LC-ωPBE run on CdHgZn2Se4 (space group Pm) finished: calculated largest gap near EF = 5.836 eV, calculated energy separation between the highest filled and lowest empty states = 5.836 eV
AM05 run on V2ZnN (10-10) surface (space group P63/mmc), 7.4 Å slab finished: E_vac − EF = 3.44 eV
LDA run on NbMoS3Se (space group Pm), nanosheet, number of layers: 1 (remark: doubtful) finished: E_vac − EF = 6.05 eV
MS-PBEl run on Mg3Ir2RhSn3 (space group P-62m), neutral Ir vacancy, 27-atom cell finished: D(E) averaged from about 0.4 eV below to about 0.4 eV above EF = 0.439 states/eV per atom
r2SCAN run on FeRhNi2 (100) surface (space group I4/mmm), 7.1 Å slab finished: net magnetization = 1.44 μ_B/atom
PBEsol run on cobalt (Co) (space group P6/mmm), (0001) surface, 4.0 Å slab finished: net magnetization = 1.75 μ_B/atom
rev-vdW-DF2 run on Sn3Te2S2 (space group C2/m) finished: E_f = -0.34 eV/atom
r2SCAN run on SbBO3, P substituting for Sb in a sheet, 1 in 6 finished: ΔE_sub = -0.24 eV
PBEsol run on MnNi2 (001) surface (space group I41/amd), 16.2 Å slab finished: surface energy per unit area = 2.43 J/m2
MACE-MPA-0 (machine-learned potential) run on SrMgRh4 (space group F-43m), neutral Rh vacancy, 24-atom cell, from the pure elements finished: formation enthalpy = 1.04 eV
HSE06 run on MnTe2S6 (space group C2/m), neutral S vacancy (next to 1 Mn), 27-atom cell finished: calculated energy separation between the highest filled and lowest empty states = 0.181 eV, total spin magnetic moment of the cell = 9 Bohr magnetons, maximum atom-resolved spin moment = 3.969 Bohr magnetons
PBEsol run on RhAgF6 (space group R-3), Au substituting for Ag, 1 in 4 finished: D(E) averaged from about 0.4 eV below to about 0.4 eV above EF = 0.664 states/eV per atom, spin polarisation near the Fermi level = -40.87 %, total spin magnetic moment of the cell = 7.971 Bohr magnetons, maximum atom-resolved spin moment = 0.797 Bohr magnetons
r2SCAN run on PuIn (101) surface (space group P4/mmm), 10.5 Å slab finished: D(E) averaged from about 0.2 eV below to about 0.2 eV above EF = 1.219 states/eV per atom, spin polarisation near the Fermi level = 77.40 %, maximum atom-resolved spin moment = 5.610 Bohr magnetons
HSE06 run on HfZrN2 (space group Pmmn) finished: D(E) averaged from about 0.2 eV below to about 0.2 eV above EF = 0.227 states/eV per atom
LDA run on TaMoS4 (space group R3m), bismuth incorporated on the tantalum sublattice (Bi_Ta), 1 out of 4 (remark: doubtful: it includes the strain energy of another functional's geometry) finished: ΔE_sub = 5.80 eV
r²SCAN-L run on L12 Pt3Ag (space group Pm-3m), Fe substituting for Pt, 1 in 24 (remark: doubtful: it includes the strain energy of another functional's geometry) finished: ΔE_sub = -0.08 eV
PBEsol run on PdCr2Te4 (space group I41/amd), Mn substituting for Cr, 1 in 8 finished: ΔE_sub = -0.25 eV
rigid-ion Morse (force field) run on MgZnSiO4 (space group Cm) finished: K0 = 119 GPa
optB88-vdW run on RuNi3Ge2 (space group Pmc21) finished: D(E) averaged from about 0.4 eV below to about 0.4 eV above EF = 0.664 states/eV per atom
r2SCAN run on ScPt2Sn (space group P63/mmc), neutral oxygen interstitial (O_i), supercell of 32 atoms finished: D(E) averaged from about 0.4 eV below to about 0.4 eV above EF = 0.372 states/eV per atom
r2SCAN run on FeCo3Ni4 (space group R3m), (11-20) surface, 6.1 Å film finished: net magnetization = 1.49 μ_B/atom
BEEF-vdW run on Zr3C2O (space group C2/m), (010) surface, 4.9 Å film finished: D(E) averaged from about 0.2 eV below to about 0.2 eV above EF = 0.364 states/eV per atom
HSE06 run on MgRh2Al (space group P4/mmm), neutral Rh-on-Mg antisite, 32-atom cell finished: D(E) averaged from about 0.4 eV below to about 0.4 eV above EF = 0.277 states/eV per atom
HSE03 run on Ti4MnIr (space group P4/mmm) finished: net magnetization = 0.03 μ_B/atom